Computed values

Crystal, Symmetry, Case, Theory, Remark, Result
CoAg, "P6_3/mmc, hexagonal", -, PET-OMat-S (machine-learned potential), without LO-TO splitting, highest zone-center phonon frequency 215 cm⁻¹
Ga3AlB2N6, "Cm, monoclinic", at 8 GPa, PBEsol, -, lattice constant a 10.97 Å; lattice constant b 2.939 Å; lattice constant c 6.950 Å; density 5.254 g/cm³; mean distance to the nearest neighbour 1.688 Å; shortest distance from N to its first shell of neighbours 1.534 Å
TiSi2O6, "C2, monoclinic", -, HSE06, -, calculated smallest direct gap 5.922 eV
TaNbN2, "P-6m2, hexagonal", +1.2% uniaxial strain along [1-100], PBE, -, "density of states within about 0.2 eV of the Fermi level 0.067 states/eV per atom; energy relative to the unstrained cell 2.645 meV/atom; uniaxial stress, positive in tension 6.195 GPa"
HfRuN2, "P-3m1, trigonal", -, revPBE, -, density of states at the Fermi level 0.704 states/eV per atom; mean Fermi velocity 2.026 10⁵ m/s
sulvanite-type Cu3TaS4, P-43m, -, LDA, -, volume 19.3 Å³ per atom
IrCo3Si4, "R3, rhombohedral", -, PBEsol, -, volume 11.3 Å³ per atom
Sc2ZnPb, "P4/mmm, tetragonal", "+4.5% uniaxial strain along [100], other dimensions held", PBEsol, without LO-TO splitting, highest zone-center phonon frequency 210 cm⁻¹
SnPb4Se5, "I-4m2, tetragonal", -, PBEsol, -, volume 31.0 Å³ per atom
NbSSe, -, "atomically thin sheet, +3% biaxial strain in its plane", PBEsol, -, "density of states within about 0.2 eV of the Fermi level 0.965 states/eV per atom; energy relative to the unstrained cell 22.89 meV/atom; mean in-plane stress, positive in tension 3.680 N/m"
arsenic, "Pm-3m, cubic", -, PBEsol, -, density of states within about 0.2 eV of the Fermi level 0.421 states/eV per atom
LaLuSi2O7, "C2, monoclinic", +6.75% shear strain between [100] and [010], r2SCAN, -, calculated smallest direct gap 5.263 eV